Q: What does PBE0-D3(BJ)//ωB97X-D3(BJ) give for the product complex of the gas-phase ligand exchange V(N(CH3)2)4 + AlH3 → VH(N(CH3)2)3 + AlH2(N(CH3)2) (calculated as a doublet) (remark: not checked against measurements)?
A: The H_rel (298 K, separated reactants as zero) is -134.6 kJ/mol.

Q: What does rev-vdW-DF2 give for the band of the O-H stretch of OH bonded to Mo (one mode per cell) at the reacting site after the step O-MoO2Cl* + H2O → O-MoO2(OH)* + HCl (earlier: MoO2Cl2 binds at O-H and loses Cl as HCl) on hydroxylated (-111)-oriented monoclinic HfO2 surface with 2.3 × 10¹⁴ terminal and 2.3 × 10¹⁴ bridging OH per cm² (supercell cross-section 1.3 nm²) (remark: not checked against measurements; the product may have lower forms)?
A: The infrared intensity per cell for polarization perpendicular to the surface is 120 km/mol.

Task: estimate the HSE06 result for interstitial H near the interface of orthorhombic HfO2(100) on amorphous SiO2 (4.0 Å into the orthorhombic HfO2 from interface 2, bonded to 1 O at charge +1, bonded to 3 Hf at charge -1) (remark: one site in one model).
Answer: total spin moment in charge state -1 0.00 μB, nearest-neighbor distance of the H atom, to Hf, charge state -1 1.984 Å and Q(H) from IAO analysis, charge state -1 -0.25 e

Task: estimate the r2SCAN result for an O atom (bonded to 1 Ga and 3 Zn; 3.20 Å from the defect) at interstitial H (charge +1; as a hydroxyl; nearest metals Zn at 2.4 Å, Zn at 2.5 Å, Ga at 2.6 Å, Zn at 2.7 Å and Ga at 3.0 Å) in amorphous Ga-Zn oxide (Ga:Zn = 2:1) (remark: such values missed their lab check; a learned potential made the glass; includes a lasting rearrangement of the glass; the sign means little, as η is near 1).
Answer: oxygen-17 quadrupolar coupling C_Q 2.68 MHz and asymmetry parameter η of the electric field gradient tensor 0.98

Q: What does harmonic transition-state theory on r2SCAN+rVV10//rev-vdW-DF2 give for the reaction CH3OH* → CH3* + OH* on Mo(321) precovered with 1.2 C6H6 per nm² (1.67 nm² cell) (remark: the same calculation in rev-vdW-DF2 missed its lab check on clean surfaces' barriers; any barrier to entering the layer is left out)?
A: The log₁₀ of the reaction probability per gas-surface collision at 300 °C, without blocking by the layer is 0.0.

Task: estimate the r2SCAN+rVV10//rev-vdW-DF2 result for the reaction Rh(CH2CHCH2)(CO)2* → Rh(CH2CHCH2)(CO)* + CO* on Rh(211) precovered with 11.2 H per nm² (1.07 nm² cell) (remark: the same calculation in rev-vdW-DF2 missed its lab check on clean surfaces' barriers; the slab's lower magnetic state isn't used).
Answer: E_a from the adsorbed reactant 0.20 eV and apparent activation energy relative to the gas-phase reactant -3.75 eV

Q: What does RPBE//r2SCAN+rVV10 give for the etch step CHF3(g) → CHF2 (on 2 Zr) + F (on 1 Zr) (CHF3 breaking its C-F bond) on bare ZrN(100) (1.36 nm² cell) (remark: not checked against measurements; its electronic state is in doubt)?
A: The adsorption energy of the unreacted molecule (negative = exothermic) is 0.17 eV and the ΔE from the separated reactants to the product is -2.37 eV.

Task: estimate the RPBE result for CO adsorbed on bare Au(111) (coverage 0.86 per nm², intact) (remark: the real surface's reconstruction is left out).
Answer: d_min(C_ads-Au_surf) 2.03 Å